* a-InGaZnO4 at a low density of 5.24 g/cm³, In atom (bonded to 5 O; 3.98 Å from the defect) at an O vacancy holding one H (charge -1; as H on metal; the missing O was bonded to 2 Ga and 1 Zn; nearest metals Zn at 1.5 Å, Ga at 1.7 Å, Ga at 2.1 Å, In at 3.3 Å and In at 3.8 Å): r2SCAN (remark: not checked against measurements; a learned potential made the glass; metals trap two of the electrons, and in HSE06 such forms are almost never as stable as charge +1; without the cell's charged background, about 0.2 eV higher per unit of positive charge; with the core hole its sign may differ) initial-state In 1s core-level binding energy shift relative to the In average in the defect-free film -0.01 eV, defect-induced initial-state shift in the In 1s binding energy of the same atom 0.10 eV